According to RPBE//r²SCAN+rVV10, the reaction Hf(HCOO)* + Cl* + HCOOH(g) → Hf(HCOO)2* + HCl(g) at a top Hf atom (originally bonded to 4 O and 3 Cl) on chlorinated m-HfO₂(1̄11) with 9.2 Cl/nm² (1.31 nm^2 surface supercell) (remark: not checked against measurements; a state may be metastable; includes the strain of a crowded layer; may include a rearrangement of the surface) has a reaction energy of the ligand's uptake of -0.16 eV.
At the HSE06-D3(BJ)//r²SCAN+rVV10 level, the reaction Al* + F* + CF3COOH(g) → Al(CF3COO)* + HF(g) at a top Al atom (originally bonded to 3 O and 3 F) on (0001) surface of fluorinated α-Al₂O₃, 15.3 F atoms/nm² (1.37 nm^2 surface supercell) (remark: not checked against measurements) shows a reaction energy of the ligand's uptake of 0.81 eV.
According to r²SCAN+rVV10, the reaction Zn(SCH3)* + F* + CH3SH(g) → Zn(SCH3)2* + HF(g) at a top Zn atom (originally bonded to 4 F and 1 O) on (101̄0) surface of fluorinated wurtzite-type ZnO, 11.9 F atoms/nm² (1.34 nm^2 surface supercell) (remark: not checked against measurements; the surface is metastable, as it has a lower form) has a reaction energy of the ligand's uptake of -0.20 eV.
According to ωB97M-V//r²SCAN+rVV10, the reaction Ca* + F* + Hhfac(g) → Ca(hfac)* + HF(g) at a top Ca atom (originally bonded to 7 F) on CaF2(111) (1.52 nm² cell) (remark: not checked against measurements) has a reaction energy of the ligand's uptake of 0.09 eV.
According to RPBE//r²SCAN+rVV10, the reaction Fe(acac)* + Hacac(g) → Fe(acac)2* + H* (on O) at a top Fe atom (originally bonded to 5 O) on unmodified α-Fe₂O₃(011̄2) surface (1.35 nm^2 surface supercell) (remark: not checked against measurements; a state may be metastable; crowded by its periodic images) has a reaction energy of the ligand's uptake of 0.90 eV.
According to HSE06-D3(BJ)//r²SCAN+rVV10, the reaction Zr(NMe2)* + F* + HNMe2(g) → Zr(NMe2)2* + HF(g) at a top Zr atom (originally bonded to already come out onto the surface, 6.4 Å from its site, and has 6 F) on m-ZrO₂(1̄11) fluorinated to 18.0 F per nm² (reconstructed surface, 1.33 nm² cell) (remark: not checked against measurements; includes a rearrangement of the surface; the surface has many rebuilt forms, and lower ones may exist; the surface is metastable, as it has a lower form) has a reaction energy of the ligand's uptake of 0.88 eV.
At the RPBE//r²SCAN+rVV10 level, the reaction Sn* + F* + HCl(g) → SnCl* + HF(g) at a top Sn atom (originally bonded to 5 O and 1 F) on fluorinated rutile SnO2(110), with 9.3 F per nm² (1.29 nm² cell) (remark: not checked against measurements; sensitive to the slab's thickness) shows a reaction energy of the ligand's uptake of -0.08 eV.
According to r²SCAN+rVV10, the reaction Ru(CO)* + CO(g) → Ru(CO)2* at the added Ru atom (originally bonded to 3 Ru) on (0001) surface of ruthenium with one adatom (1.57 nm^2 surface supercell) (remark: not checked against measurements; a state may be metastable; its electronic state is in doubt) has a reaction energy of the ligand's uptake of -1.89 eV.
According to HSE06-D3(BJ)//r²SCAN+rVV10, the reaction In* + F* + SiI4(g) → InI* + SiFI3(g) at a top In atom (originally bonded to 3 O and 3 F) on In₂O₃(111) (bixbyite, Ia-3, fluorinated surface, 3.4 F/nm²) (1.78 nm^2 surface supercell) (remark: not checked against measurements) has a reaction energy of the ligand's uptake of -1.34 eV.
According to r²SCAN+rVV10, the reaction HfCl3* + F* + HCl(g) → HfCl4* + HF(g) at a top Hf atom (originally bonded to 6 F) on amorphous HfOF2 (1.39 nm² cell) (remark: not checked against measurements; a state may be metastable; one site of one small amorphous model) has a reaction energy of the ligand's uptake of 0.62 eV.
At the rev-vdW-DF2//r²SCAN+rVV10 level, the reaction Y(acac)2* + Hacac(g) → Y(acac)3* + H* (on O) at a top Y atom (originally bonded to 5 O) on bare bixbyite Y2O3(111) (1.94 nm² cell) (remark: not checked against measurements; a state may be metastable) shows a reaction energy of the ligand's uptake of -1.78 eV.
At the rev-vdW-DF2//r²SCAN+rVV10 level, the reaction Ge* + HCOOH(g) → Ge(HCOO)* + H* (on O) at a top Ge atom (originally bonded to 5 O) on (110) face of rutile GeO₂ without adsorbates (1.43 nm^2 surface supercell) (remark: not checked against measurements; sensitive to the slab's thickness) shows a reaction energy of the ligand's uptake of -2.10 eV.